Task: estimate the r2SCAN result for neutral V<sub>Cd</sub> (site 4 of 4) in monoclinic Cd<sub>4</sub>ZnTe<sub>5</sub> [Cm, No. 8] (30-atom simulation cell, with respect to the elemental phases).
Answer: E<sub>f</sub> 2.80 eV

Task: estimate the r2SCAN result for neutral V<sub>Sn</sub> (next to 4 Al, 1 Ga and 4 Mn) in tetragonal Mn<sub>2</sub>GaAlSn<sub>2</sub> [P4mm, No. 99] (24-atom simulation cell, with respect to the elemental phases).
Answer: E<sub>f</sub> 1.78 eV

Q: What does vdW-DF-cx give for neutral V<sub>F</sub> in tetragonal AgAuF<sub>4</sub> (silver tetrafluoroaurate) [I4/mcm, No. 140] (24-atom simulation cell, with respect to the elemental phases) (remark: doubtful: it includes the strain energy of another functional's geometry)?
A: The E<sub>f</sub> is 2.91 eV.

Q: What does PBEsol give for neutral P<sub>W</sub> in hexagonal WP (tungsten phosphide) [P-6m2, No. 187] (in the phosphorus-rich limit, using a cell of 36 atoms)?
A: The E<sub>f</sub> is 2.21 eV.

Q: What does r2SCAN give for neutral Al<sub>i</sub> in trigonal Al<sub>2</sub>PSb [P3m1, No. 156] (36-atom simulation cell, with respect to the elemental phases) (remark: doubtful)?
A: The E<sub>f</sub> is 2.74 eV.

Q: What does PET-OMat-S (machine-learned potential) give for a neutral Ta vacancy in Li2TaNbO6 [R3] (40-atom cell, from the pure elements)?
A: The E<sub>f</sub> is 17.29 eV.

Q: What does r2SCAN give for neutral V<sub>O</sub> (next to 1 Mn) in Ruddlesden-Popper Sr<sub>2</sub>MnO<sub>4</sub> (28-atom simulation cell, with respect to the elemental phases)?
A: The E<sub>f</sub> is 4.11 eV.

Task: estimate the r2SCAN result for neutral Ge<sub>Si</sub> (next to 3 Ge, 6 Si and 5 Ti) in orthorhombic Ti<sub>2</sub>GeSi<sub>3</sub> [C222, No. 21] (24-atom simulation cell, with respect to the elemental phases) (remark: doubtful: it includes the strain energy of another functional's geometry).
Answer: E<sub>f</sub> 0.27 eV

Task: estimate the r2SCAN result for neutral V<sub>Si</sub> (next to 1 Si and 3 Sn) in monoclinic SnSi<sub>2</sub> [Cm, No. 8] (in the tin-rich limit, using a cell of 30 atoms) (remark: doubtful: it includes the strain energy of another functional's geometry).
Answer: E<sub>f</sub> 2.54 eV

Q: What does r2SCAN give for a neutral Ta-on-Al antisite in HfTaAlC [P-3m1] (32-atom cell, from the pure elements) (remark: doubtful)?
A: The E<sub>f</sub> is 1.47 eV.

Q: What does PBE give for neutral V<sub>Cd</sub> in rhombohedral CdInAlO<sub>4</sub> [R3m, No. 160] (28-atom simulation cell, with respect to the elemental phases)?
A: The E<sub>f</sub> is 4.48 eV.

Task: estimate the PBEsol result for neutral V<sub>Sc</sub> (site 2 of 2) in tetragonal Sc<sub>3</sub>InN<sub>4</sub> [P4/mmm, No. 123] (32-atom simulation cell, with respect to the elemental phases).
Answer: E<sub>f</sub> 9.60 eV

Q: What does LDA give for neutral V<sub>Li</sub> (next to 8 Li) in cubic Li<sub>3</sub>Ag [Fm-3m, No. 225] (in the silver-rich limit, using a cell of 32 atoms)?
A: The E<sub>f</sub> is 0.35 eV.

Task: estimate the PBEsol result for neutral Ta<sub>i</sub> in monoclinic BaTa<sub>3</sub>O<sub>6</sub> [Cm, No. 8] (30-atom simulation cell, with respect to the elemental phases).
Answer: E<sub>f</sub> 3.85 eV

Q: What does PBEsol give for neutral Au<sub>As</sub> (3-fold site) in trigonal BaAuInAs<sub>2</sub> [P3m1, No. 156] (30-atom simulation cell, with respect to the elemental phases)?
A: The E<sub>f</sub> is 0.63 eV.

Q: What does PBEsol give for neutral P<sub>In</sub> (next to 3 P and 1 Sb) in rhombohedral In<sub>2</sub>PSb [R3m, No. 160] (28-atom simulation cell, with respect to the elemental phases)?
A: The E<sub>f</sub> is 2.15 eV.

Task: estimate the LDA result for neutral H<sub>i</sub> in orthorhombic W<sub>4</sub>GeSi<sub>7</sub> [Amm2, No. 38] (36-atom simulation cell, with respect to the elemental phases) (remark: doubtful: it includes the strain energy of another functional's geometry).
Answer: E<sub>f</sub> 0.96 eV

Q: What does PBE give for neutral V<sub>Ta</sub> in trigonal TaTi<sub>3</sub>N<sub>4</sub> [P-3m1, No. 164] (32-atom simulation cell, with respect to the elemental phases)?
A: The E<sub>f</sub> is 2.16 eV.

Task: estimate the r²SCAN+D3(BJ)-ATM result for neutral V<sub>N</sub> (site 2 of 2) in orthorhombic magnesium germanium nitride (32-atom simulation cell, with respect to the elemental phases) (remark: doubtful: it includes the strain energy of another functional's geometry).
Answer: E<sub>f</sub> 3.62 eV

Task: estimate the revPBE result for neutral V<sub>Ga</sub> in zincblende gallium phosphide (in the phosphorus-rich limit, using a cell of 32 atoms) (remark: doubtful: it includes the strain energy of another functional's geometry).
Answer: E<sub>f</sub> 3.33 eV

Task: estimate the LDA result for neutral Cu<sub>i</sub> in tetragonal B<sub>2</sub>Te<sub>5</sub> [I4/m, No. 87] (in the tellurium-rich limit, using a cell of 28 atoms) (remark: doubtful: it includes the strain energy of another functional's geometry).
Answer: E<sub>f</sub> 0.85 eV

Task: estimate the PBE+D3(BJ) result for neutral V<sub>Cd</sub> in tetragonal Cd<sub>2</sub>SeTe [P-4m2, No. 115] (32-atom simulation cell, with respect to the elemental phases) (remark: doubtful: it includes the strain energy of another functional's geometry).
Answer: E<sub>f</sub> 2.22 eV

Q: What does PBE give for neutral S<sub>Se</sub> (site 1 of 2) in monoclinic SeS (selenium monosulfide) [C2, No. 5] (in the sulfur-rich limit, using a cell of 24 atoms) (remark: doubtful: it includes the strain energy of another functional's geometry)?
A: The E<sub>f</sub> is 0.19 eV.

Q: What does LDA give for neutral V<sub>B</sub> (site 2 of 2) in hexagonal BN (boron nitride) [P-6m2, No. 187] (in the boron-rich limit, using a cell of 36 atoms) (remark: doubtful: it includes the strain energy of another functional's geometry)?
A: The E<sub>f</sub> is 10.39 eV.